{"compound": "Ag2ScAlO4", "space_group": "R-3m", "method": "mBJ", "effective mass of electrons [mₑ]": 0.61}
{"compound": "fcc argon", "method": "DFT-r2SCAN", "effective mass of electrons [mₑ]": 0.60, "lab value": "electron mass 0.5 m_e (solid, from Wannier series of Xe impurity, impurity exciton spectra)"}
{"compound": "CdAlF5", "space_group": "Immm", "method": "DFT-r2SCAN", "effective mass of electrons [mₑ]": 0.57}
{"compound": "C6H6S6", "space_group": "P21/c", "system": "at 6 GPa", "method": "TASK", "effective mass of electrons [mₑ]": 1.39}